Calculated properties

We ran rev-vdW-DF2 on Pb substituting for Pt in Pt2Si3 (P63/mmc) (1 in 12) (remark: doubtful: it includes the strain energy of another functional's geometry) and found that its substitution energy is 3.9 eV.
When a B_{C} center (next to 2 Hf and 4 Zr) in Zr6HfC2N5 (Imm2, #44) (1 in every 4 substituted) is calculated with r²SCAN, the density of states within about 0.4 eV of the Fermi level is 0.263 states/eV per atom.
When the (100) surface of NpAsS (P4/nmm) (3.8 Å film) is calculated with HSE06 (remark: doubtful), the electron affinity is 4.8 eV.
When GaCr3Mg2S8 (R-3m, #166) is calculated with r²SCAN (remark: not the ground state), the lattice constant a is 7.217 Å and the lattice constant c is 17.69 Å.
We ran HSE12s on the (110) surface plane of Fe4Ge (I4/m, #87) (8.7 Å thick) (remark: doubtful) and found that its work function is 3.8 eV.
We ran r2SCAN+rVV10 on a vanadium-on-Ti substitution in Ni3Sn-type InTi3 (1 in every 18 substituted) and found that its substitution energy is 0.5 eV.
When NiMn3Ba4As4N2 (P1, #1) is calculated with MACE-MPA-0 (machine-learned potential), the bulk modulus is 41 GPa.
We ran HSEsol on a two-dimensional crystal of Bi2Sb4SeTe8 (Cm, #8) (1 monolayer) (remark: doubtful) and found that its electron affinity is 4.3 eV.
When a Pb_{Al} center (site 1 of 5) in Al5InAsSb5 (P3m1, #156) (1 in every 20 substituted) is calculated with r2SCAN+rVV10 (remark: doubtful: the moment doesn't fit the electron count, so bands are partly filled on this k-mesh), the computed gap between filled and empty levels is 0.000 eV.
When Al4RuOs (Pmc21, #26) is calculated with HISS, the density of states within about 0.4 eV of the Fermi level is 0.275 states/eV per atom.
When SnPb3S2Se2 (P4/mmm, #123) is calculated with PET-OMat-S (machine-learned potential), the bulk modulus is 49 GPa.
We ran MACE-MPA-0 (machine-learned potential) on Pt substituting for Cu in MgYCu4 (F-43m) (1 in 16) and found that its substitution energy is -1.5 eV.
We ran PBEsol on a neutral Sb vacancy (site 1 of 3) in Ga2Al6As5Sb3 (Cm) (48-atom cell) (remark: doubtful: it relaxed to a cell whose proportions differ from the given one's by over 8%) and found that its net spin moment of the cell is 0.965 μB and its largest spin moment on one atom is 0.043 μB.
When the (11-20) surface plane of SnPdAg2 (P-6m2, #187) (9.0 Å thick) is calculated with r²SCAN, the mean distance to the nearest neighbour is 2.766 Å, the distance between the film's outermost nuclei is 9.402 Å and the shortest distance between two atoms is 2.596 Å.
When a two-dimensional crystal of dichlorodioxomolybdenum(VI) (MoO2Cl2) (Cc, #9) (2-layer slab) is calculated with HISS, the computed band gap is 3.7 eV.
When the (001) surface plane of NiIrSi (P4/nmm, #129) (11.9 Å thick) is calculated with HSE06, the work function is 5.3 eV.